Calculated properties

With DFT (PBEsol), we obtain for TiPdNiGa [F-43m] a softest optical mode frequency at q = 0 (negative if unstable) of 88.46 cm⁻¹.
Calculations on ordered Mg0.75Hg0.25S [P-43m] (+3% biaxial strain in the (110) plane) with vdW-DF-cx yield a mean atomic volume of 24.6 A^3/atom.
With r2SCAN meta-GGA, we obtain for ZrCoSi2 [R-3m] a bulk resistivity × MFP, basal plane of 9.595 10⁻¹⁶ Ω m² and a product of resistivity and electron mean free path along the c direction of 17.17 10⁻¹⁶ Ω m².
Calculations on ZrSnO4 [Cmmm] with GW (G₀W₀@HSE06) yield a theoretical band gap of 4.45 eV.
Calculations on Sn2Ge9Si [P3m1] with DFT (PBEsol) yield a formation enthalpy of 0.05 eV atom⁻¹.
Calculations on K4Pt2Se3S [C2] with HISS (remark: doubtful: it includes the strain energy of another functional's geometry) yield a ΔE_mix vs. Immm K2PtSe2 and Immm K2PtS2 of 4.893 meV/atom.
With SevenNet-l3i5 (machine-learned potential), we obtain for Sr2Cu2SSeF2 [P4mm] an elastic modulus C44 of 27.94 GPa, a νH of 0.309, a longitudinal sound velocity vl (polycrystalline) of 4.277 km/s, an aggregate shear-wave velocity VS of 2.249 km/s and a θD from elastic constants of 286.2 K.
Calculations on CuZn3Te4 [P-43m] (+1% biaxial strain in the (110) plane) with r2SCAN meta-GGA yield an average DOS within approximately ±0.2 eV of the Fermi level of 0.508 states/eV per atom, an E_strain of 1.312 meV/atom and an average in-plane stress (tensile positive) of 0.755 GPa.
With DFT (PBEsol), we obtain for CsNdS2 [P63/mmc] (-3% biaxial strain in the (0001) plane) a magnetization M of 0.75 Bohr magnetons per atom.
Calculations on SrLuZn2Ga2 [P-3m1] with SevenNet-l3i5 (machine-learned potential) (remark: without LO-TO splitting) yield a highest optical phonon frequency at Γ of 192 cm⁻¹.
With BEEF-vdW, we obtain for MgSc2SiO6 [R-3] (remark: doubtful) a hole effective mass (harmonic mean over directions) of 2.594 m₀.
With MS-PBEl, we obtain for NbZn2 [P6/mmm] an average DOS within approximately ±0.2 eV of the Fermi level of 0.334 states/eV per atom and an average electron speed at the Fermi level of 4.121 10⁵ m/s.